DFT results

[WC] RbK2ReO4 in I-4: calculated smallest direct gap = 2.061 eV
[HSE06] ordered In0.2Al0.8Sb0.8P0.2 in Cm: calculated band gap = 1.3 eV
[r2SCAN] Y2ScInN4 in I4/mmm, at 9 GPa: change in volume = -4.516 %
[MACE-MPA-0 (machine-learned potential)] Ga2B2As3Sb in R3m: formation energy = 0.1 eV/atom
[r2SCAN] ordered Cd0.5Hg0.5C2N2Se0.5S1.5 in P1: static dielectric constant = 6
[PBEsol] SnPb2SSe2 in P-3m1: lowest optical phonon at the zone centre (negative if imaginary) = 46.77 cm⁻¹
[PBEsol] silver aluminum telluride in R-3m (remark: doubtful): mean electronic relative permittivity = 9.828, long-wavelength refractive index (mean over directions) = 3.135
[r2SCAN] thortveitite-type scandium pyrogermanate in C2/m (remark: without LO-TO splitting): highest zone-center phonon frequency = 1032 cm-1
[r2SCAN+rVV10] potassium aluminate in Pna2_1: formation energy = -2.8 eV/atom; vs experiment: KAlO2 (Pbca): formation enthalpy -1141 kJ/mol, or -2.956 eV/atom (298 K)
[HSE06] BiAlO3 in Amm2: density = 8.444 g/cm³, mean distance to the nearest neighbour = 1.921 Å, lattice constant a = 3.704 Å, lattice constant b = 5.412 Å, lattice constant c = 5.572 Å, mean distance from the Al site to its 5 nearest neighbours = 1.897 Å; vs experiment: BiAlO3 (perovskite, R3c): density 8.201 g/cm³ (from unit-cell volume)
[WC+SOC] Au3Cu in P4/mmm: density of states within about 0.2 eV of the Fermi level = 0.309 states/eV per atom, mean Fermi velocity = 10.31 10⁵ m/s
[PBEsol] HfTi2InB in P4/mmm: volume = 17 Å³/atom
[HSE06] CrCdInF6 in P312, lattice fixed to that of MoCdInF6: largest spin moment on one atom = 2.606 μB
[r2SCAN] AuPd2Al4 in Cmmm: density of states within about 0.2 eV of the Fermi level = 0.263 states/eV per atom
[HISS] TaW3 in Immm, (001) biaxial strain, ε_∥ = +2%, ε_⊥ = 0: density of states within about 0.2 eV of the Fermi level = 0.294 states/eV per atom, mean Fermi velocity = 7.741 10⁵ m/s, energy relative to the unstrained cell = 27.59 meV/atom, mean in-plane stress, positive in tension = 12.98 GPa
[PBEsol+SOC] CaTiPd2 in P4/mmm: density of states within about 0.2 eV of the Fermi level = 0.763 states/eV per atom
[HSE06] LaPd4Zn in Cmmm, biaxial ε_∥ = -4.5%, (100) plane (remark: without LO-TO splitting): highest zone-center phonon frequency = 268 cm-1
[HSE06] La4RuCu in Cmmm (remark: doubtful: it includes the strain energy of another functional's geometry): formation energy = -0.1 eV/atom
[TASK] Rb2MnSnS4 in I-42m: net magnetic moment = 0.0 μB/atom
[HSE06] Ta2GaC MAX phase in P6_3/mmc, biaxial ε_∥ = -2.4%, (0001) plane: lowest optical phonon at the zone centre (negative if imaginary) = 63.33 cm⁻¹
[PBEsol] TiMoAlN in P-6m2: bulk modulus = 182 GPa
[LDA] HfPtS4 in P-3m1: calculated smallest direct gap = 1.028 eV
[LDA] Sr4Au4BiSb3 in P-43m: calculated band gap = 0.0 eV
[PBEsol] Cr2MoVN4 in P3m1, biaxial ε_∥ = +2.4%, (0001) plane: lowest optical phonon at the zone centre (negative if imaginary) = 155.1 cm⁻¹